DFT results

With PBEsol on HSE06 geometries, we obtain for a sulfur-on-oxygen substitution adjacent to a strontium-on-hafnium substitution (S_O–Sr_Hf) in monoclinic HfO2 (P21/c) (defect charge -1, S = 1/2, O position (3 × Hf, d_avg = 2.08 Å), ~C1 point symmetry) (remark: this charge is never the stable one) a total net spin on hafnium atoms of 0.02 electrons, a total net spin on oxygen atoms of 0.44 electrons, a total net spin on sulfur atoms of 0.52 electrons and a total net spin on strontium atoms of 0.02 electrons.
With rev-vdW-DF2, we obtain for the band of the antisymmetric N-C stretch of CH3 bonded to N (mixed with the rock of CH3 bonded to N; the 3rd highest in wavenumber of 3 such; one mode per cell) at the reacting site after the step Hf-O-H* + SiH(NMe2)3 → Hf-O-SiH(NMe2)2* + HNMe2 (earlier: HfCl4 binds at O-H and loses Cl as HCl, then H2O replaces the grafted group's Cl with OH, releasing HCl (three times)) on α-cristobalite SiO2(101) slab bearing 4.9 single silanols (≡Si-OH) per square nanometer of surface (1.6 nm² supercell) (remark: the product may have lower forms) an avg. bond length (stretching bonds) of 1.479 Å.